Simulation summary

In2GaAl2Sb5 in Imm2 was studied in PET-OMat-S (machine-learned potential), where its shear modulus (Hill average) equals 22.88 GPa and its Young's modulus (Hill average) equals 58.17 GPa.
W3Fe5 in Im-3m was studied in PET-OMat-S (machine-learned potential), where its shear modulus (Hill average) equals 56.61 GPa, its Young's modulus (Hill average) equals 156.0 GPa, its elastic constant C11 equals 241.1 GPa, its elastic constant C12 equals 199.1 GPa and its elastic constant C44 equals 107.0 GPa.
BeMgS4 in P21/c was studied in PET-OMAD-S (machine-learned potential), where its shear modulus (Hill average) equals 49.55 GPa, its Young's modulus (Hill average) equals 122.3 GPa, its Poisson's ratio (Hill average) equals 0.234, its longitudinal speed of sound in a polycrystal equals 7.141 km/s, its transverse speed of sound in a polycrystal equals 4.208 km/s and its elastic Debye temperature equals 551.2 K.
Within SevenNet-l3i5 (machine-learned potential), Al2GaInO6 in R3 is found to have a shear modulus (Hill average) of 91.41 GPa, a Young's modulus (Hill average) of 237.0 GPa, an elastic constant C11 of 355.9 GPa, an elastic constant C12 of 149.7 GPa, an elastic constant C13 of 106.3 GPa and an elastic constant C33 of 316.5 GPa.